Task: estimate the DFT-r2SCAN result for tetragonal Rh2FeMg (P4/mmm, tetragonal).
Answer: states at the Fermi level 0.29 per eV per atom

Task: estimate the r2SCAN+rVV10 result for monoclinic SnMgRbTe3 (P21/m, monoclinic).
Answer: states at the Fermi level 0.34 per eV per atom

Q: What does r2SCAN+rVV10 give for rhombohedral Sb4Te3 (R-3m, rhombohedral)?
A: The states at the Fermi level is 0.040 per eV per atom.

Q: What does DFT-r2SCAN give for WMo3B4 (Imm2)?
A: The states at the Fermi level is 0.31 per eV per atom.

Q: What does DFT-r2SCAN give for Sr2IrPdGa4 (Amm2)?
A: The states at the Fermi level is 0.47 per eV per atom.

Q: What does DFT-r2SCAN give for orthorhombic ordered Mg1.5Zn1.5Pd (Cmcm, orthorhombic)?
A: The states at the Fermi level is 0.36 per eV per atom.

Task: estimate the DFT-r2SCAN result for tetragonal Ga2Ag6Ca (P4/mmm, tetragonal).
Answer: states at the Fermi level 0.33 per eV per atom

Task: estimate the DFT-r2SCAN result for tetragonal Rh6NiCr (P4/mmm, tetragonal).
Answer: states at the Fermi level 0.92 per eV per atom

Q: What does r2SCAN+rVV10 give for monoclinic PtBa2P3 (P21/c, monoclinic)?
A: The states at the Fermi level is 0.43 per eV per atom.

Task: estimate the DFT-r2SCAN result for monoclinic Rh3Sr3P (C2/m, monoclinic).
Answer: states at the Fermi level 0.47 per eV per atom

Q: What does DFT-r2SCAN give for SrMg3Rh (P21/m)?
A: The states at the Fermi level is 0.52 per eV per atom.

Q: What does DFT-r2SCAN give for tetragonal Ir2VNb5 (P-4m2, tetragonal)?
A: The states at the Fermi level is 0.56 per eV per atom.

Q: What does DFT-r2SCAN give for monoclinic AlCrV4 (C2/m, monoclinic)?
A: The states at the Fermi level is 0.72 per eV per atom.

Task: estimate the DFT-r2SCAN result for rhombohedral Zn8AgLa3 (R3m, rhombohedral).
Answer: states at the Fermi level 0.46 per eV per atom

Q: What does r2SCAN+rVV10 give for BiSnTe2 (Cmcm)?
A: The states at the Fermi level is 0.40 per eV per atom.

Task: estimate the DFT-r2SCAN result for orthorhombic Zr13Sc3 (Amm2, orthorhombic).
Answer: states at the Fermi level 1.50 per eV per atom

Q: What does DFT-r2SCAN give for monoclinic Zn2Pd4Y3 (C2/m, monoclinic)?
A: The states at the Fermi level is 0.56 per eV per atom.

Q: What does DFT-r2SCAN give for α-iron?
A: The states at the Fermi level is 0.73 per eV per atom.

Q: What does r2SCAN+rVV10 give for ZrTi4Te8 (R-3m)?
A: The states at the Fermi level is 0.44 per eV per atom.

Q: What does DFT-r2SCAN give for TbRh2Ge2 (I4/mmm)?
A: The states at the Fermi level is 0.49 per eV per atom.

Q: What does DFT-r2SCAN give for tetragonal SnNi4La2P3 (P-4m2, tetragonal)?
A: The states at the Fermi level is 0.58 per eV per atom.

Q: What does DFT-r2SCAN give for tetragonal AgCuY4 (P4/mmm, tetragonal)?
A: The states at the Fermi level is 0.79 per eV per atom.

Task: estimate the DFT-r2SCAN result for rhombohedral Al2Au4CuSr (R-3m, rhombohedral).
Answer: states at the Fermi level 0.34 per eV per atom

Task: estimate the DFT-r2SCAN result for tetragonal Pt9NiHf2 (P4/mmm, tetragonal).
Answer: states at the Fermi level 0.63 per eV per atom

Task: estimate the DFT-r2SCAN result for monoclinic Ga3AgCa2 (Cm, monoclinic).
Answer: states at the Fermi level 0.42 per eV per atom

Task: estimate the DFT-r2SCAN result for Eu5Si3H (I422).
Answer: states at the Fermi level 1.05 per eV per atom

Q: What does DFT-r2SCAN give for hexagonal Zn3Sr2Ba2Si5 (P-6m2, hexagonal)?
A: The states at the Fermi level is 0.29 per eV per atom.

Task: estimate the DFT-r2SCAN result for monoclinic Ga2NiMg2 (C2/m, monoclinic).
Answer: states at the Fermi level 0.34 per eV per atom

Task: estimate the r2SCAN+rVV10 result for orthorhombic arsenic monoselenide (AsSe) (Pmma, orthorhombic).
Answer: states at the Fermi level 0.10 per eV per atom

Q: What does DFT-r2SCAN give for orthorhombic Al4RuCa (Pmma, orthorhombic)?
A: The states at the Fermi level is 0.47 per eV per atom.

Task: estimate the DFT-r2SCAN result for tetragonal AgRh4Sc5 (P4/mmm, tetragonal).
Answer: states at the Fermi level 0.38 per eV per atom

Task: estimate the DFT-r2SCAN result for monoclinic Ga2Pd4Ca3 (C2/m, monoclinic).
Answer: states at the Fermi level 0.44 per eV per atom